{"compound": "m-zirconia", "system": "P(O) defect, Wyckoff 4e, neighbour shell 3 × Zr + 1 × O, d_avg = 2.21 Å", "method": "DD-RSH-CAM", "remark": "a further charge may be stable; this method missed its lab check", "q_max (stable charge states) [e]": 5, "minimum stable charge state [e]": -1}
{"compound": "anatase titanium dioxide", "space_group": "I41/amd", "system": "Ba(Ti) defect", "method": "DFT-HSE06", "remark": "a further charge may be stable", "q_max (stable charge states) [e]": 0.00, "minimum stable charge state [e]": -2}
{"compound": "rhombohedral Sb2Te3", "space_group": "R-3m", "system": "interstitial As", "method": "DFT-HSE06", "remark": "a further charge may be stable; a lower state may be missing; this method missed its lab check", "q_max (stable charge states) [e]": 0.00, "minimum stable charge state [e]": -1}
{"compound": "ferroelectric lithium niobate", "space_group": "R3c", "system": "Ru(i) defect", "method": "r2SCAN with HSE06 band edges", "remark": "a lower state may be missing; a further charge may be stable; the carriers may be the host's own; a charge may not be stable", "q_max (stable charge states) [e]": 6}
{"compound": "2H-tungsten disulfide", "system": "vanadium substitutional on tungsten", "method": "DFT-HSE06", "remark": "this method missed its lab check", "q_max (stable charge states) [e]": 0.00, "minimum stable charge state [e]": -1}
{"compound": "Aurivillius-phase strontium bismuth tantalate", "space_group": "Cmc21", "system": "H(i) defect", "method": "r2SCAN with HSE06 band edges", "remark": "a lower state may be missing; a charge may not be stable; a further charge may be stable", "q_max (stable charge states) [e]": 1, "minimum stable charge state [e]": -1}
{"compound": "zinc-blende InP", "space_group": "F-43m", "system": "Zn on In's site", "method": "DFT-HSE06", "remark": "not checked against measurements", "q_max (stable charge states) [e]": 0.00, "minimum stable charge state [e]": -1}
{"compound": "zinc blende indium arsenide", "system": "Se(As) defect", "method": "DFT-HSE06", "remark": "a further charge may be stable; this method missed its lab check", "q_max (stable charge states) [e]": 1, "minimum stable charge state [e]": 0.00}
{"compound": "YAG (Y3Al5O12)", "space_group": "Ia-3d", "system": "Sb on Al's site, on the 16a site with 6 O neighbours at a mean 1.92 Å", "method": "r2SCAN with HSE06 band edges", "remark": "a further charge may be stable", "q_max (stable charge states) [e]": 2, "minimum stable charge state [e]": 0.00}
{"compound": "cubic boron nitride", "space_group": "F-43m", "system": "Ta(i) defect", "method": "DFT-HSE06", "remark": "a lower state may be missing; the guest may have taken a host atom's site; a further charge may be stable; this method missed its lab check", "q_max (stable charge states) [e]": 5}
{"compound": "zinc blende aluminum antimonide", "system": "Ti(i) defect", "method": "DD-RSH-CAM", "remark": "a lower state may be missing; this method missed its lab check", "q_max (stable charge states) [e]": 2, "minimum stable charge state [e]": 0.00}
{"compound": "alpha-germanium selenide", "space_group": "Pnma", "system": "Sb(Se) defect", "method": "DFT-HSE06", "remark": "not checked against measurements", "q_max (stable charge states) [e]": 0.00, "minimum stable charge state [e]": -1}
{"compound": "γ-indium monoselenide", "space_group": "R3m", "system": "Mg(i) defect", "method": "r2SCAN+rVV10 with HSE06 band edges", "remark": "a lower state may be missing; a further charge may be stable", "q_max (stable charge states) [e]": 2, "minimum stable charge state [e]": 0.00}
{"compound": "B4 zinc oxide", "system": "Ca(Zn) defect", "method": "DD-RSH-CAM", "remark": "a charge may not be stable; a further charge may be stable", "q_max (stable charge states) [e]": 2, "minimum stable charge state [e]": 0.00}
{"compound": "2H-molybdenum diselenide", "system": "Si(Se) defect", "method": "DFT-HSE06", "remark": "a further charge may be stable", "q_max (stable charge states) [e]": 0.00}
{"compound": "Si2ON2", "space_group": "Cmc21", "system": "Ni on Si's site", "method": "DD-RSH-CAM", "remark": "the carriers may be the host's own; a charge may not be stable; this method missed its lab check", "q_max (stable charge states) [e]": 2}
{"compound": "β-silicon nitride", "system": "Pd(Si) defect", "method": "DD-RSH-CAM", "remark": "a charge may not be stable; the carriers may be the host's own", "q_max (stable charge states) [e]": 2}
{"compound": "rhombohedral aluminum fluoride", "system": "Y(Al) defect", "method": "DFT-HSE06", "q_max (stable charge states) [e]": 1, "minimum stable charge state [e]": 0.00}
{"compound": "cubic lanthanum oxide", "system": "Ge(La) defect, 8a site, CN = 6 (O), d_avg = 2.45 Å", "method": "DFT-HSE06", "remark": "this method missed its lab check", "q_max (stable charge states) [e]": 1, "minimum stable charge state [e]": -1}
{"compound": "cubic Sc2O3", "space_group": "Ia-3", "system": "interstitial Na", "method": "r2SCAN with HSE06 band edges", "remark": "a lower state may be missing; the carriers may be the host's own; a further charge may be stable", "q_max (stable charge states) [e]": 1, "minimum stable charge state [e]": 0.00}
{"compound": "cubic diamond (carbon)", "system": "Mo(C) defect", "method": "DD-RSH-CAM", "remark": "a charge may not be stable", "q_max (stable charge states) [e]": 2}
{"compound": "monoclinic gallium oxide", "system": "P(O) defect, at the 4i position with 3 Ga nearest neighbours at 1.87 Å on average", "method": "r2SCAN with HSE06 band edges", "remark": "a further charge may be stable; this method missed its lab check", "q_max (stable charge states) [e]": 5, "minimum stable charge state [e]": -1}
{"compound": "alpha-quartz SiO2", "space_group": "P3221", "system": "interstitial As", "method": "DD-RSH-CAM", "remark": "a lower state may be missing; a further charge may be stable; this method missed its lab check", "q_max (stable charge states) [e]": 3, "minimum stable charge state [e]": -3}
{"compound": "cubic strontium titanate", "space_group": "Pm-3m", "system": "Cr(Ti) defect", "method": "DD-RSH-CAM", "remark": "a further charge may be stable; this method missed its lab check", "q_max (stable charge states) [e]": 2, "minimum stable charge state [e]": -1}
{"compound": "romarchite (tin monoxide)", "system": "N(O) defect", "method": "r2SCAN+rVV10 with HSE06 band edges", "remark": "this method missed its lab check", "q_max (stable charge states) [e]": 0.00, "minimum stable charge state [e]": -1}
{"compound": "GeSi3", "space_group": "P-4m2", "system": "Rh on Ge's site, an ordered alloy", "method": "DD-RSH-CAM", "remark": "this method missed its lab check", "q_max (stable charge states) [e]": 1, "minimum stable charge state [e]": -1}
{"compound": "tetragonal rutile tin dioxide", "system": "Nb(Sn) defect", "method": "DFT-HSE06", "remark": "a further charge may be stable; this method missed its lab check", "q_max (stable charge states) [e]": 1, "minimum stable charge state [e]": 0.00}
{"compound": "Ta3N5", "space_group": "Cmcm", "system": "Ru on Ta's site, on the 8f site with 6 N neighbours at a mean 2.09 Å", "method": "DD-RSH-CAM", "remark": "a further charge may be stable", "q_max (stable charge states) [e]": 3, "minimum stable charge state [e]": -2}
{"compound": "zinc-blende GaAs", "space_group": "F-43m", "system": "O on As's site", "method": "r2SCAN with HSE06 band edges", "remark": "this method missed its lab check", "q_max (stable charge states) [e]": 1, "minimum stable charge state [e]": -1}
{"compound": "tetragonal lead titanate", "space_group": "P4mm", "system": "Mo(Pb) defect", "method": "r2SCAN with HSE06 band edges", "remark": "a further charge may be stable", "q_max (stable charge states) [e]": 4, "minimum stable charge state [e]": 1}
{"compound": "4H-SiC", "space_group": "P63mc", "system": "Na on C's site, on the 2b site with 4 Si neighbours at a mean 1.88 Å", "method": "DD-RSH-CAM", "remark": "a further charge may be stable", "q_max (stable charge states) [e]": 3, "minimum stable charge state [e]": -1}
{"compound": "zinc blende boron phosphide", "space_group": "F-43m", "system": "Ni(B) defect", "method": "DFT-HSE06", "remark": "this method missed its lab check", "q_max (stable charge states) [e]": 1}